DFT results

methylated amorphous SiO2 with 2.8 Si-CH3/nm² and 1.4 OH/nm² (model of SiOCH), reaction [CHO2]* + Ru(tmm)(CO)3 → [CHO2]Ru(tmm)(CO)2* + CO (Ru(tmm)(CO)3 = tricarbonyl(trimethylenemethane)ruthenium) at a full inhibitor layer of HCOOH (bound by HCOOH + OH* → CHO2* + H2O; 1.4 per nm²), 1.45 nm² cell / r2SCAN+rVV10 (remark: an unconfirmed saddle; one patch of a glass that a learned potential made; the slab may have a lower form) / reacting Ru-O distance at the transition state: 2.58 Å / reacting Ru-C distance at the transition state: 2.64 Å
clean ruthenium (0001) surface, reaction RuO4 → RuO3* + O* at a full inhibitor layer of HCOOH (bound by HCOOH → CHO2* + ½ H2; 7.6 per nm²), less one molecule per cell,, 1.57 nm² cell / r2SCAN+rVV10 (remark: its electronic state is in doubt; the inhibitors move aside, over an unknown barrier) / TS Ru···O distance, shorter reacting contact: 1.95 Å / longer of the two reacting Ru-O distances at the TS: 2.14 Å / transition-state Ru–Ru distance between the reacting atoms: 2.70 Å